crystal & symmetry & case & theory & remark & result \\
\hline
vacant O site near the junction of Si4O5N2 with the (001) surface of Si & - & 4.7 Å into the amorphous Si4O5N2 from interface 1 & TASK & one site in one model; one charge is only metastable; the defect moves or rebonds away from this site; its rebonding leaves an atom further out short of a bond; the same calculation in HSE06 missed its lab check & +2/+1 trap level above the silicon valence band edge -0.78 eV \\
Ge(100)-p(2×2) (clean, buckled dimers) & - & band of the Ge-Cl stretch of Cl bonded to Ge (one mode per cell) at the reacting site before the step MoO2Cl* → MoO2* + Cl* (earlier: MoO2Cl2 dissociates at its bond to Cl), 1.3 nm² cell & r2SCAN+rVV10 & - & mean bond length ⟨r⟩ of the stretching bonds 2.191 Å; Cartesian interatomic force constant along the bond 11.3 eV/Å² \\
orthorhombic Hf0.5Zr0.5O2(100)/amorphous SiO2 stack & - & O atom (bonded to 2 Hf at 2.08 to 2.22 Å and 1 Zr at 2.11 Å; 4.0 Å from the defect's centre; 4.6 Å into the orthorhombic Hf0.5Zr0.5O2 from the interface) at interstitial H (charge -1; 4.2 Å into the orthorhombic Hf0.5Zr0.5O2 from the interface) in a stack & PBEsol ΔSCF on HSE06 geometries & atoms' shifts narrowly missed their lab check; one small model of the interface; the alloy is an ordered stand-in & O 1s core-level binding-energy shift relative to the mean line inside the defect-free orthorhombic Hf0.5Zr0.5O2 -0.43 eV; initial-state contribution to the O 1s core-level shift, referenced to the mean line in defect-free orthorhombic Hf0.5Zr0.5O2 -0.38 eV; core-hole screening contribution to the O 1s BE shift, referenced to the average over interior sites of defect-free o-Hf0.5Zr0.5O2 -0.05 eV \\
product complex (PC) for RhF6 + HCOOH → Rh(HCOO)F5 + HF (protolysis, gas phase) & - & quartet & ωB97X-D3(BJ) & - & H–F distance (bond formed in the reaction) 0.95 Å; Mayer bond order of the H–F bond formed in the reaction 0.88 \\
bare MgO(100) slab & - & one impact of a neutral 25 eV Ar atom, incident along the normal, aimed at a point 0.1 Å from the highest atom, which is O, on a line that passes 0.09 Å from O at the top and 0.10 Å from Mg 2.1 Å below the top, slab at 0 K, depths below the host's highest atom, negative above it & r2SCAN molecular dynamics & one trajectory, not a mean & distance from the impinging particle to its closest neighbor after 59.8 fs of simulation time 2.48 Å; distance from the impinging particle to its closest neighbor after 81.1 fs of simulation time 2.84 Å; distance from the impinging particle to its closest neighbor after 98.6 fs of simulation time 2.90 Å; distance from the impinging particle to its closest neighbor after 116.4 fs of simulation time 2.68 Å; distance from the impinging particle to its closest neighbor after 131.4 fs of simulation time 2.91 Å; distance from the impinging particle to its closest neighbor after 146.4 fs of simulation time 3.49 Å \\
bilayer of MoSiGeN4 (N-Ge-N-Mo-N-Si-N from the bottom) on MoSiGeN4 (N-Si-N-Mo-N-Ge-N from the bottom) in AbBcBbA CbBaBbC stacking & - & sites lettered from the bottom, anions in capitals & optB86b-vdW & not checked against measurements & relative energy with respect to AbBcBbA BaAcAaB stacking 30.74 meV per unit cell; d_int (distance between the layers' facing atomic planes) 2.964 Å; interlayer shear frequency ωS in the rigid-layer model 11.0 cm^-1; wavenumber of the rigid-layer breathing mode 27.9 cm^-1 \\
amorphous Hf2Si2O5N2 network & - & reaction Si-N + HBr → Si-Br + H-N of one molecule with one Si-N bond, at one 1.78 Å bond picked for a low transition state, with the attacked Si bonded to 2 O and 2 N, and the leaving N to 1 Si and 3 Hf at angles of 98°, 112° and 136° to the bond & r2SCAN on r2SCAN+rVV10 geometries & barely checked against measurements; a learned potential made the glass; other bonds change too; probably about 0.2 eV too low, to judge by coupled cluster on molecules; the search is unsure in glasses with a metal; the highest of 2 saddles; a higher saddle may lie on the way & transition state energy ETS (referenced to the free gas and pristine glass) 2.39 eV \\
WOCl4(ads) → WCl4(ads) + O(ads) on Si-terminated tetragonal WSi2(112), CH3-precovered at 4.8 nm⁻² & - & 1.24 nm² cell & harmonic transition-state theory on optB88-vdW//rev-vdW-DF2 & the same calculation in rev-vdW-DF2 missed its lab check on clean surfaces' barriers; may be too fast, as any rise to the separated fragments isn't counted & log10 of the probability of reaction per impinging gas molecule at 300 °C, provided the layer does not block it -8.3 \\
monoclinic zirconia & P2_1/c & complex of a lanthanum dopant on a zirconium site and a chlorine dopant on an oxygen site, charge +1, spin 1/2, on the O site with 3 Zr at a mean 2.09 Å, about C1 symmetry, nucleus: Cl with 2 O at 2.35 to 2.68 Å, 3 Zr at 2.49 to 2.97 Å and 1 La at 2.84 Å, part of the defect, 2.35 Å from the atom with the most spin & DD-PBE0 on HSE06 geometries & this charge is never the stable one; the isotropic part lacks core polarization & isotropic hyperfine parameter A_iso of chlorine-35 68.3 MHz; anisotropic ³⁵Cl hyperfine parameter b (A∥ = a + 2b) 29.2 MHz \\
SiCH3 adsorbed on Ni-terminated δ-Ni2Si(100) (axes b < a < c) precovered with 2.9 PF3 per nm² & - & 1.05 nm² cell & rev-vdW-DF2 & this method missed its lab check on clean surfaces & formation energy w.r.t. CH4(g) + SiH4(g) + H2(g) -0.74 eV; coverage-induced change in adsorption energy from the clean surface (positive if weaker) 0.03 eV \\
OH⁻-mediated Si–O bond scission in the SiO2 model cluster SiF3-OSiH3 in water & - & 2 further explicit waters, etchant at 1 mol/L, an alternative to the lowest path found, associative path & DLPNO-CCSD(T)/CBS//B3LYP-D4 plus ωB97M-V/SMD solvation & this method missed its lab check; rough, as a constrained structure stands in for a saddle & overall free-energy barrier ΔG‡ (25 °C, largest climb from the reactants or any earlier minimum) 78.9 kJ mol⁻¹ \\
niobium phosphide & I4_1md & freestanding 0.67 nm thick membrane with (100) surface orientation, made, 4 atomic layers, with 2.6 F atoms/nm² adsorbed in an ordered layer on the top face & r2SCAN meta-GGA & not checked against measurements & [E(slab + n F) − E(slab) − (n/2) E(F2)]/n without ZPE -5.18 eV \\
zeta-niobium pentoxide & - & nitrogen interstitial defect & DD-RSH-CAM & a lower state may be missing; the guest may have taken a host atom's site; an unsure finite-size correction; this method missed its lab check & (5+/3+) defect level above the top of the valence band 2.87 eV; (5+/3+) defect level below the bottom of the conduction band 1.95 eV \\
rhombohedral perovskite lanthanum aluminate & - & complex of a nitrogen dopant on an oxygen site and a nitrogen dopant on an oxygen site, charge +4, C1 symmetry, local vibrational mode: the only one, mainly a stretch of N-N & r2SCAN meta-GGA & its lab check passed, but had no case like this; the structure may be metastable in r2SCAN & harmonic frequency 2247 cm^-1; harmonic wavenumber ν̃ with both of the defect's nitrogen-14 atoms replaced by nitrogen-15 2171 cm^-1 \\
Si DB backed by three Si atoms near the Si(001)/HfSiO4 interface & - & 0.6 Å into the Si from interface 1, the upper (001) face of Si against HfSiO4, total charge 0, reaction: Si-H + H′2 → Si-H′ + HH′ & RPBE & one path at one site in one model; the same calculation in HSE06 missed its lab check & barrier for the forward reaction 1.46 eV; activation energy of the reverse reaction 1.46 eV; reaction energy 0.00 eV \\
gallium phosphide & - & platinum dopant on a gallium site, net spin 0 μB at charge -1 and 1 μB at charge -2 & HSE06 hybrid DFT & the spin is unsure; a lower electronic state was found; other motions may carry the capture; the carrier changes its orbital on the way; such barriers missed their lab check, and real ones can be far lower & Eb (Marcus), hole capture, q = -2 1.50 eV \\
HZO & P-1 & tungsten dopant on a hafnium site, an ordered alloy & DD-RSH-CAM & spin-orbit coupling matters here, and is left out; less sure for a partly filled d or f shell; the carriers may be the host's own; a charge may not be stable & (-/3-) defect level above the top of the valence band 6.06 eV; (-/3-) defect level below the bottom of the conduction band 0.47 eV; (3-/4-) defect level above the top of the valence band 6.14 eV; (3-/4-) defect level below the bottom of the conduction band 0.39 eV \\
a-Si3N4 surface at coverages of 4.3 nm⁻² for NH2 and 4.3 nm⁻² for NH & - & etch step (*N)2(*NH)SiF + HF(g) + HF(g) → (*N)(*NH)SiF2 + *NH + HF(g) (HF breaking the Si-N back bond (to *N), with a second HF as the proton's relay), at the Si that starts bonded to F at 1.61, N at 1.70, N at 1.78 and N at 1.82 Å, whose 1.78 Å bond breaks, 1.16 nm² cell & rev-vdW-DF2//r2SCAN+rVV10 & not checked against measurements; a proton is already shared or passed in the adsorbed state; one patch of a glass that a learned potential made; one site of one small amorphous model; the surface is metastable, as it has a lower form & total adsorption energy of the two co-adsorbed reactants (negative for exothermic adsorption) -1.74 eV \\
amorphous In-Ga-O with In:Ga = 1:5 & - & O atom (bonded to 1 In and 2 Ga; 3.54 Å from the defect) at interstitial H (charge -1; as a hydroxyl; nearest metals Ga at 2.5 Å, Ga at 2.6 Å, Ga at 2.8 Å, Ga at 3.0 Å and Ga at 3.2 Å) & r2SCAN meta-GGA & not checked against measurements; a learned potential made the glass; metals trap two of the electrons, and in HSE06 such forms are almost never as stable as charge +1; includes a lasting rearrangement of the glass; without the cell's charged background, about 0.2 eV higher per unit of positive charge; with the core hole its sign may differ & initial-state contribution to the O 1s binding energy shift from the average over O atoms in the defect-free film 0.33 eV; initial-state O 1s core-level binding energy shift relative to the same atom in the defect-free structure -0.37 eV \\
amorphous indium gallium zinc oxide with an atomic ratio of In:Ga:Zn = 2:1:3 & - & O atom (bonded to 2 In and 2 Zn; 3.61 Å from the defect) at interstitial H (charge +1; as a hydroxyl; nearest metals Ga at 2.2 Å, Zn at 2.4 Å, Zn at 2.6 Å, Ga at 2.9 Å and In at 2.9 Å) & r2SCAN meta-GGA & not checked against measurements; a learned potential made the glass; without the cell's charged background, about 0.2 eV higher per unit of positive charge; with the core hole its sign may differ & initial-state contribution to the O 1s binding energy shift from the average over O atoms in the defect-free film 0.21 eV; initial-state O 1s core-level binding energy shift relative to the same atom in the defect-free structure 0.05 eV \\
Bi atom inserted into amorphous Ta50Si20N30 & - & relaxed from the largest voids, mean over sites & PBEsol on r2SCAN geometries & the same calculation in r2SCAN missed its lab check; a learned potential made the glass; an estimate, as the glass settled further at some sites; single hops understate the barrier to diffusion & E_sol(TS) of the lowest-barrier hop, ref. bulk Bi 4.51 eV \\
bulk GaP (F-43m) in which 3.12% of the phosphorus sites are occupied by selenium (impurity density 7.7×10²⁰ cm⁻³) & - & periodic array of neutral dopants, at the undoped r2SCAN lattice, no spin-orbit coupling & TASK on r2SCAN geometries & not checked against measurements & free electrons per dopant 1 \\
the aqueous cleavage of the Si-Ge bond of Si(GeH3)(OH)F-GeH3 (a cluster model of SiGe) by F⁻ & - & 3 further explicit waters, etchant at 1 mol/L, associative path & LC-ωPBE-D3(BJ)/SMD//B3LYP-D4 & this method missed its lab check; the change with temperature is unreliable; ωB97M-V's barriers for Ge and SiGe are far above those from measured etch rates & per-bond log10 TST rate (rate in s⁻¹) for 1 M etchant at T = 80 °C 3.2 \\
diamond cubic Si & Fd-3m & Ga on Si's site next to a vacancy of Si, in its lowest form at each charge & DD-r2SCAN & the spin is unsure & relaxation volume (charge state -1, electron reservoir at the VBM) -7.6 Å³; charge-state -1 relaxation volume, Fermi level pinned to the conduction band edge -4.9 Å³; dE_f/dε_∥ ((001) biaxial strain, tension positive, charge state -1, EF = E_VBM) 59 meV/%; minimum ∂E_form/∂ε over orientations, uniaxial tension along [110] with lateral relaxation, charge state -1, Fermi level at Ev 6 meV/%; maximum strain derivative of the defect formation energy over orientations, uniaxial tension along [110], charge state -1, Fermi level at the VBM 50 meV/% \\
Hf0.5Zr0.5O2/SiO2 bilayer on (001) silicon & - & Si atom (bonded to 4 O at 1.60 to 1.68 Å; 3.9 Å from the defect's centre; 2.6 Å into the amorphous SiO2 from the SiO2/Hf0.5Zr0.5O2 interface nearest the channel's lower face) at interstitial H (charge +1; 2.8 Å into the amorphous SiO2 from the SiO2/Hf0.5Zr0.5O2 interface nearest the channel's lower face) in a stack & HSE06 ΔSCF & atoms' shifts narrowly missed their lab check; one small model of the interface; the frozen core made Si's shifts 12% too large in test molecules; includes this model's interface dipole & BE(Si 2p) − mean BE(Si 2p inside defect-free Si) 4.90 eV \\
Al diffusion along the Σ13 (320)[001] symmetric tilt grain boundary in fcc Cu & - & - & RPBE & the same calculation in r2SCAN missed its lab check & segregation energy relative to the most stable site in bulk Cu (negative = favourable) -0.12 eV \\
the reaction NH* → H* + N* on Al-terminated Ni2Al3(10-11) & - & - & rev-vdW-DF2 & not checked against measurements & reaction energy with each species adsorbed separately -0.43 eV \\
gas-phase oxidative addition Rh(EtCp)(CO) + HI → RhH(EtCp)I(CO) & - & - & ωB97X-D3(BJ) & - & reaction entropy change ΔS at 298 K and a pressure of 1 bar -162.4 J/(mol K); ΔZPE_rxn 15.2 kJ mol⁻¹ \\
θ-Al2O3 & C2/m & Mg on Al's site next to interstitial H, charge +1, spin 1/2, on the Al site with 6 O at a mean 1.93 Å, about C1 symmetry, nucleus: Mg with 6 O at 1.94 to 2.17 Å, part of the defect, 2.11 Å from the atom with the most spin & r2SCAN on HSE06 geometries & HSE06, which gave the structure, may spread the hole too far & magnesium-25 quadrupole coupling constant eQV_zz/h -10.4 MHz; spin density integrated over the atom's Voronoi cell -0.004 electrons \\
first transition state in the aqueous cleavage of the Si-O bond of Si(OH)3-OC(O)CH3 (a cluster model of deposited SiO2) by HF with H3O⁺ & - & 3 further explicit waters, etchant at 1 mol/L, its parts already together, associative path; at this point: Si-F forms and H transfer & B3LYP-D4/C-PCM & - & Si–O(leaving group) distance 1.712 Å; imaginary frequency magnitude 224 cm^-1; length of the forming Si–F bond 2.258 Å; angle of the bond being formed to the leaving-group bond 176 degrees \\
α-cristobalite SiO2(101) at a hydroxyl coverage of 4.9 nm⁻² (one OH per silanol Si) & - & reaction O-Pd(acac)* + HCOOH → O-Pd(O2CH)* + Hacac (co-reactant's ligand exchange; following O-H* + Pd(acac)2 → O-Pd(acac)* + Hacac; the grafted Pd is bonded to one O and one OH of the surface), 1.63 nm² cell & RPBE//r2SCAN+rVV10 & not checked against measurements; other bonds change too & energy of reaction ΔEr (reactants and products both separated) 0.74 eV; energy required to desorb the gaseous product -0.28 eV \\
O vacancy with added H near the amorphous Al2O3/amorphous SiO2 interface & - & 2.1 Å into the amorphous Al2O3 from interface 1 & HSE06 hybrid DFT & one site in one model; a metastable level; the defect moves or rebonds away from this site; includes a wider rearrangement of the stack; this method missed its lab check & 0/-1 CTL referenced to the VBM of amorphous Al2O3 3.58 eV \\